1. ZnAgZr2 in P4/mmm: DFT-HSE06 lowest q = 0 optical phonon frequency ν_opt (minus sign if imaginary) 99.07 1/cm
2. In2GaAsBi2 in I-4m2: DFT-PBEsol lowest q = 0 optical phonon frequency ν_opt (minus sign if imaginary) 26.21 1/cm
3. Mo2ZrO8 in P-3m1: optB88-vdW (remark: doubtful: it relaxed to a cell whose proportions differ from the given one's by over 8%) lowest q = 0 optical phonon frequency ν_opt (minus sign if imaginary) 52.07 1/cm
4. NbZrN2 in P4/mmm: optB88-vdW lowest q = 0 optical phonon frequency ν_opt (minus sign if imaginary) 153.0 1/cm
5. zinc-blende GaSb in F-43m, +1.6% biaxial strain in the (111) plane: DFT-r2SCAN lowest q = 0 optical phonon frequency ν_opt (minus sign if imaginary) 214.1 1/cm, average κL at 300 K 31.67 W/m·K, lattice thermal conductivity κ⊥ (normal to c) at 300 K 30.70 W/m·K, c-axis component of the lattice thermal conductivity tensor at 300 K 33.61 W/m·K, Tr(κL)/3 at 300 K with zero isotopic mass variance 32.42 W/m·K; vs lab value: unstrained GaSb (F-43m): thermal conductivity = 32 W/(m K); unstrained GaSb (cubic, F-43m): thermal conductivity = 0.33 W/(cm K), or 33 W/(m K) (300 K), thermal conductivity = 0.35 W/(cm K) (298 K)
6. Au5Mn in P-62m, +2.25% shear strain between [0001] and [1-100]: DFT-r2SCAN lowest q = 0 optical phonon frequency ν_opt (minus sign if imaginary) 48.41 1/cm
7. Na2PtI6 in R-3, -1.5% uniaxial strain along [11-20]: HSE06+D3(BJ) lowest q = 0 optical phonon frequency ν_opt (minus sign if imaginary) 37.85 1/cm
8. AgLaOSe in P4/nmm, +1% uniaxial strain along [001]: MACE-MPA-0 (machine-learned potential) lowest q = 0 optical phonon frequency ν_opt (minus sign if imaginary) 38.43 1/cm